triclinic C6H12Li2O12S2 in P-1 | r²SCAN+rVV10 | square root of the per-axis mean-square displacement (MSD) of Li at 0 K 0.092 Å | square root of the per-axis mean-square displacement (MSD) of H at 0 K 0.141 Å | square root of the per-axis mean-square displacement (MSD) of C at 0 K 0.058 Å | square root of the per-axis mean-square displacement (MSD) of O at 0 K 0.070 Å | square root of the per-axis mean-square displacement (MSD) of S at 0 K 0.046 Å
orthorhombic rubidium gold sulfide (RbAuS) in Cmcm | r²SCAN+rVV10 | square root of the per-axis mean-square displacement (MSD) of Rb at 0 K 0.056 Å | square root of the per-axis mean-square displacement (MSD) of Au at 0 K 0.042 Å | square root of the per-axis mean-square displacement (MSD) of S at 0 K 0.059 Å
orthorhombic potassium copper sulfide (KCuS) in Pnma, electrons | HSE06 with spin–orbit coupling | maximum power factor per unit relaxation time (PF/τ) at room temperature 5.2 ×10¹⁰ W/(m K² s) | maximum power factor per unit relaxation time (PF/τ) at 600 K 17 ×10¹⁰ W/(m K² s) | maximum power factor per unit relaxation time (PF/τ) at 900 K 33 ×10¹⁰ W/(m K² s)
trigonal barium tantalum oxide (BaTa2O6) in P-31m | DFT (r2SCAN) | square root of the per-axis mean-square displacement (MSD) of Ba at 298 K 0.111 Å | square root of the per-axis mean-square displacement (MSD) of Ta at 298 K 0.089 Å | square root of the per-axis mean-square displacement (MSD) of O at 298 K 0.103 Å